monoclinic Sc3Zr2N4 (scandium zirconium nitride) [C2/m] was studied in r²SCAN (remark: metallic, and in good metals electrons carry most of the heat), where its Wiedemann–Franz estimate of the electron thermal conductivity in PBEsol at 300 K equals 21 W/(m·K), its bulk/shear modulus ratio equals 1.46, its longitudinal sound velocity v_L equals 8.16 km s⁻¹, its transverse wave speed c_T equals 4.88 km s⁻¹, its v_m equals 5.40 km s⁻¹, its Debye temperature θ_D equals 683 K and its minimum lattice thermal conductivity equals 1.8 W/(m·K).

A15 Mo3Pt was studied in r²SCAN (remark: metallic, and in good metals electrons carry most of the heat), where its κ_e at 300 K (Wiedemann–Franz, PBEsol+SOC) equals 11 W/(m·K), its bulk/shear modulus ratio equals 3.29, its longitudinal sound velocity v_L equals 5.54 km s⁻¹, its transverse wave speed c_T equals 2.58 km s⁻¹, its v_m equals 2.90 km s⁻¹, its Debye temperature θ_D equals 347 K and its minimum lattice thermal conductivity equals 0.96 W/(m·K).

Within r²SCAN, hexagonal intermetallic EuTl3 [P63/mmc] (remark: metallic, and in good metals electrons carry most of the heat) is found to have a Wiedemann–Franz estimate of the electron thermal conductivity in PBEsol at 300 K of 20 W/(m·K), a bulk/shear modulus ratio of 4.35, a longitudinal sound velocity v_L of 2.09 km s⁻¹, a transverse wave speed c_T of 0.88 km s⁻¹, a v_m of 0.99 km s⁻¹, a Debye temperature θ_D of 96 K and a minimum lattice thermal conductivity of 0.23 W/(m·K).

Sc6Ir2O [P21/c] was studied in r²SCAN (remark: metallic, and in good metals electrons carry most of the heat), where its electronic thermal conductivity κ_e at 300 K estimated using the Wiedemann-Franz law equals 3.2 W/(m·K), its bulk/shear modulus ratio equals 2.72, its longitudinal sound velocity v_L equals 4.64 km s⁻¹, its transverse wave speed c_T equals 2.30 km s⁻¹, its v_m equals 2.58 km s⁻¹, its Debye temperature θ_D equals 290 K and its minimum lattice thermal conductivity equals 0.73 W/(m·K).

rhombohedral intermetallic Ni3PtGa4 [R3] was studied in r²SCAN (remark: metallic, and in good metals electrons carry most of the heat), where its electronic thermal conductivity κ_e at 300 K estimated using the Wiedemann-Franz law equals 31 W/(m·K), its bulk/shear modulus ratio equals 2.52, its longitudinal sound velocity v_L equals 4.99 km s⁻¹, its transverse wave speed c_T equals 2.54 km s⁻¹, its v_m equals 2.85 km s⁻¹, its Debye temperature θ_D equals 360 K and its minimum lattice thermal conductivity equals 1.0 W/(m·K).

Within r2SCAN+rVV10, Sc5Se8 [C2/m] (remark: metallic, and in good metals electrons carry most of the heat) is found to have a κ_e at 300 K (Wiedemann–Franz, r2SCAN) of 10 W/(m·K), a bulk/shear modulus ratio of 2.12, a longitudinal sound velocity v_L of 4.24 km s⁻¹, a transverse wave speed c_T of 2.28 km s⁻¹, a v_m of 2.55 km s⁻¹, a Debye temperature θ_D of 261 K and a minimum lattice thermal conductivity of 0.58 W/(m·K).

Within r²SCAN, cubic intermetallic NiRuZnGa [F-43m] (remark: metallic, and in good metals electrons carry most of the heat) is found to have an electronic thermal conductivity κ_e at 300 K estimated using the Wiedemann-Franz law of 140 W/(m·K), a bulk/shear modulus ratio of 2.34, a longitudinal sound velocity v_L of 5.65 km s⁻¹, a transverse wave speed c_T of 2.95 km s⁻¹, a v_m of 3.30 km s⁻¹, a Debye temperature θ_D of 422 K and a minimum lattice thermal conductivity of 1.2 W/(m·K).

Within r²SCAN, tetragonal CaPt4Si2 (calcium platinum silicide) [P42/mnm] (remark: metallic, and in good metals electrons carry most of the heat) is found to have an electronic thermal conductivity κ_e at 300 K estimated using the Wiedemann-Franz law of 24 W/(m·K), a bulk/shear modulus ratio of 3.24, a longitudinal sound velocity v_L of 4.52 km s⁻¹, a transverse wave speed c_T of 2.11 km s⁻¹, a v_m of 2.38 km s⁻¹, a Debye temperature θ_D of 279 K and a minimum lattice thermal conductivity of 0.75 W/(m·K).

SrRh2Sn2 [P4/nmm] was studied in r²SCAN (remark: metallic, and in good metals electrons carry most of the heat), where its electronic thermal conductivity κ_e at 300 K estimated using the Wiedemann-Franz law equals 20 W/(m·K), its bulk/shear modulus ratio equals 3.26, its longitudinal sound velocity v_L equals 4.20 km s⁻¹, its transverse wave speed c_T equals 1.96 km s⁻¹, its v_m equals 2.21 km s⁻¹, its Debye temperature θ_D equals 234 K and its minimum lattice thermal conductivity equals 0.57 W/(m·K).

orthorhombic SrPtSb2 (strontium platinum antimonide) [Cmcm] was studied in r2SCAN+rVV10 (remark: metallic, and in good metals electrons carry most of the heat), where its κ_e at 300 K (Wiedemann–Franz, r2SCAN) equals 19 W/(m·K), its bulk/shear modulus ratio equals 3.01, its longitudinal sound velocity v_L equals 3.53 km s⁻¹, its transverse wave speed c_T equals 1.69 km s⁻¹, its v_m equals 1.90 km s⁻¹, its Debye temperature θ_D equals 190 K and its minimum lattice thermal conductivity equals 0.43 W/(m·K).

Ta3AlC2 MAX phase was studied in r²SCAN (remark: metallic, and in good metals electrons carry most of the heat), where its electronic thermal conductivity κ_e at 300 K estimated using the Wiedemann-Franz law equals 28 W/(m·K), its bulk/shear modulus ratio equals 1.40, its longitudinal sound velocity v_L equals 6.11 km s⁻¹, its transverse wave speed c_T equals 3.70 km s⁻¹, its v_m equals 4.09 km s⁻¹, its Debye temperature θ_D equals 515 K and its minimum lattice thermal conductivity equals 1.3 W/(m·K).

Within r²SCAN, tetragonal intermetallic La3Mg2In [P4/mmm] (remark: metallic, and in good metals electrons carry most of the heat) is found to have a Wiedemann–Franz estimate of the electron thermal conductivity in PBEsol at 300 K of 7.7 W/(m·K), a bulk/shear modulus ratio of 1.93, a longitudinal sound velocity v_L of 3.42 km s⁻¹, a transverse wave speed c_T of 1.89 km s⁻¹, a v_m of 2.11 km s⁻¹, a Debye temperature θ_D of 199 K and a minimum lattice thermal conductivity of 0.40 W/(m·K).